First-principles data

Compound; Space group; Case; Functional; Band gap calculated using HSE06 with 30% Hartree–Fock exchange [eV]
TlCu2InSe4; I-4; share: 30; HSE06 with 30% exact exchange; 0.38